ZrVGe (I4/mmm), Hf substituting for V, 1 in 10 by hybrid DFT (HSE06) => density of states within about 0.4 eV of the Fermi energy 0.420 states/eV per atom
hexagonal AlNb$_{12}$Si$_{5}$C$_{6}$ (P-62m, #189) by DFT (r2SCAN) => mixing energy relative to Nb$_{2}$AlC and Nb$_{2}$SiC in the P63/mmc structure 10.48 meV/atom
orthorhombic Pd$_{2}$CaSrP$_{2}$ (Pmm2, #25) by DFT (r2SCAN) => crystallographic density D$_{x}$ 5.308 g/cm³, mean nearest-neighbor separation 2.628 Å, unit-cell parameter a 4.106 Å, lattice parameter b 4.310 Å, unit cell dimension c 7.115 Å, average nearest-neighbor distance around Ca (CN = 10) 3.189 Å
tetragonal La$_{2}$Sb (P4/nmm, #129), (101) surface plane, d$_{slab}$ = 8.2 Å by DFT (r2SCAN) => density of states within about 0.2 eV of the Fermi energy 1.147 states/eV per atom
hexagonal NiTi$_{3}$ (P6$_{3}$/mmc, #194) by MEAM (force field) (remark: doubtful: the cell and its end members may not have kept one structure) => enthalpy of mixing ΔH$_{mix}$ with respect to pure P63/mmc titanium and P63/mmc nickel -231.2 meV/atom
SrMg4Y3 (P4/mmm), Li substituting for Mg, 1 in 16 by DFT (r2SCAN) => unit-cell parameter a 5.527 Å, unit cell dimension c 7.757 Å, average bond length at the dopant site (14 nearest neighbors) 3.606 Å, relative change in volume per atom -0.119 %
hexagonal GaInO$_{3}$ (P6$_{3}$/mmc, #194), Al$_{\mathrm{In}}$ defect, substituted fraction x = 1/8 by DFT (LDA) (remark: doubtful: it includes the strain energy of another functional's geometry) => substitution energy -3.09 eV
AgSn (I4/m) by PET-OMAD-S (machine-learned potential) => V/N 21.7 Å3/atom
tetragonal Pb$_{2}$MgS$_{2}$Se (I4/mmm, #139), Pb$_{\mathrm{i}}^{×}$ defect, supercell size: 30 atoms, reference: pure elements by hybrid DFT (HSE06) (remark: doubtful: it includes the strain energy of another functional's geometry) => E$_{form}$ 2.53 eV
monoclinic cadmium(II) sulfide (CdS) (Cm, #8) by hybrid DFT (HSE06) => calculated largest eigenvalue gap in the neighborhood of the Fermi level 2.132 eV, calculated energy separation between the highest filled and lowest empty states 2.132 eV; vs experimental value: CdS (P63mc): band gap = 2.42 eV (bulk)
ZnBi2O6 (P-31m), (11-20) surface, 10.9 Å film by r2SCAN+D3(BJ) => CBM depth below vacuum 7.14 eV
Cs2TaBr2I4 (C2/m), Rb substituting for Cs, 1 in 8 by r2SCAN+D3(BJ) => substitution energy 0.25 eV